Crystal  Symmetry  Case  Functional  Remark  Result
HgMg₃Te₄  #215  -  r²SCANh  -  formation enthalpy -0.88 eV per atom
AlGaMn  #129  -  r2SCAN meta-GGA  -  shear modulus of elasticity 41 GPa; Young modulus 107 GPa
Be₄TcNb  #216  -  r2SCAN meta-GGA  -  calculated Eg 0.00 eV
MgSeO₄  #63  -  HSE06 hybrid DFT  -  volume per atom 12.3 Å³ per atom
Y₂CN₃Br  #65  -  r²SCAN+rVV10  -  volumetric mass density 4.64 g/cm³; E_compound − E_competing phases -30 meV atom⁻¹; energy of cohesion 6.14 eV per atom
y-Y₂Si₂O₇  -  interstitial N atom (Nᵢ)  r²SCAN, against HSE06's band edges  -  depth of the donor charge transition level from the CBM 5.20 eV; acceptor ionization energy 3.38 eV; deepest defect transition level, from the nearer of the VBM and CBM 3.38 eV
orthorhombic Mo₃Sc₂O₁₂  -  interstitial Zn atom (Znᵢ)  the study of a defect (r²SCAN, against HSE06's band edges)  -  defect formation enthalpy at mid-gap EF under the growth conditions most favourable to the defect -0.41 eV; ΔEf of the interstitial (EF at mid-gap, μ of the pure element) -1.46 eV
BiTeCl  P63mc  -  HSE06+D3  -  net magnetization 0.00 Bohr magnetons per atom
SnTiO₄  #65  -  r2SCAN meta-GGA  -  volume per atom 11.2 Å³ per atom
Fe₃VSi₂  #164  -  r2SCAN meta-GGA  -  lowest formation energy of an AB + BA antisite defect pair -0.14 eV
2H-TaSe₂  #194  -  optB86b-vdW  -  formation enthalpy -0.81 eV per atom
La₂O(102)  #123  -  r²SCAN+rVV10  -  γ_surf 1.06 J m-2
V₃Si₂(211)  #127  -  GGA-PBEsol  -  γ_surf 2.26 J m-2
Sn₂Au(001)  #61  -  r2SCAN meta-GGA  on (001), next to Sn  energy barrier for dissociating gaseous H₂ on the surface (r²SCAN) 1.261 eV; r²SCAN co-adsorption energy of adjacent H₂ fragments 0.59 eV; r2SCAN saddle-point energy for H₂ dissociation 1.26 eV
Mg9Si5  P63/m  interstitial H  the study of a defect (r²SCAN, against HSE06's band edges)  -  defect formation enthalpy at mid-gap EF under the growth conditions most favourable to the defect 1.11 eV
NaAg5In7  Imm2  -  r2SCAN meta-GGA  -  formation enthalpy -0.09 eV per atom
Mo₆LuGd₃O₂₄  #1  -  r2SCAN meta-GGA  the magnetic order is undecided  net magnetization 0.62 Bohr magnetons per atom
Mn₃Ti₂Ge(112̄1)  #194  -  r2SCAN meta-GGA  -  γ_surf 1.80 J m-2
GaHg₂AgS₄(001)  #121  -  r²SCAN+rVV10  -  electron affinity χ from a semilocal functional 5.03 eV; semilocal ionisation potential IP = E_vac − EV 5.56 eV
WLaBO₆  #4  -  r²SCAN+U  -  calculated minimum vertical gap between the valence and conduction bands 4.79 eV
Ge3TeSe2  P3m1  -  G0W0@r²SCAN  -  calculated Eg^QP (G₀W₀) 0.75 eV
Zn₇Mg₄₀GeN₃₂  #44  -  r²SCANh  -  volumetric mass density 3.33 g/cm³; E_compound − E_competing phases 143 meV atom⁻¹
Ag₈Na₃Rb(0001)  #156  sites: 1  RPA, on RPBE's structures  relaxed again to a volume 11% larger than its try's  ΔE_ads of OH at the RPA level -0.37 eV
LiCuIn2Se4  I-4  -  r2SCAN meta-GGA  -  volumetric mass density 5.05 g/cm³; E_compound − E_competing phases 4 meV atom⁻¹; energy of cohesion 3.35 eV per atom
Ga₂Cd₅Se₈  #119  -  HSE06 hybrid DFT  -  calculated Eg 1.78 eV
Tb2Pt9Ge3  C2/c  (100) surface  r2SCAN meta-GGA  -  γ_surf 1.42 J m-2
AgCuAl2Te4  I-4  -  r2SCAN meta-GGA  -  volume per atom 29.0 Å³ per atom
AlFeNb  #38  -  r2SCAN meta-GGA  -  √⟨v_F²⟩ 2.03 10⁵ m/s; a-axis plasma frequency 1.93 eV; plasma energy along the b direction 1.98 eV; intraband plasma frequency for c-axis polarisation 2.17 eV
CsTa(PO4)2  C2/m  -  HSE06 hybrid DFT  -  calculated minimum vertical gap between the valence and conduction bands 5.17 eV; calculated band gap with SOC 5.04 eV; volumetric mass density 4.00 g/cm³; E_compound − E_competing phases -28 meV atom⁻¹
Hg₄SeS₃(110)  #31  -  r²SCAN+rVV10  -  IP 5.66 eV
BiTeBr(011̄3)  #156  -  r²SCAN+rVV10  may be polar  γ_surf 0.37 J m-2
Ga₂Ge₂O₇  #15  -  derived from HSE06, and from the study of self-trapping (r²SCAN, with the carrier's self-interaction removed), with any spin-orbit correction  -  calculated bandgap with any SOC correction, minus the depth of the hole polaron level 2.18 eV